First-principles data

bare Cu(111) versus methylated amorphous SiO2 (SiOCH model) with 2.8 Si-CH3 per nm² and 1.4 OH per nm², initial uptake of SiH2I2 after the inhibitor aniline (100 Pa; a full layer wherever it stays), p_precursor = 10 Pa by transition-state theory on r2SCAN+rVV10 (no better than guessing on published processes) (remark: this method missed its lab check on sticking probabilities; first steps on ideal surfaces, not a film's selectivity; one patch of a glass that a learned potential made; the slab may have a lower form; this approach missed its lab check on selectivity; uptake on SiOCH is rough) → lg of the substrate-to-substrate uptake rate ratio, Cu(111) divided by SiOCH, T = 250 °C -23.9, lg of the substrate-to-substrate uptake rate ratio, Cu(111) divided by SiOCH, T = 400 °C 8.5, lg of the substrate-to-substrate uptake rate ratio, Cu(111) divided by SiOCH, T = 550 °C 8.0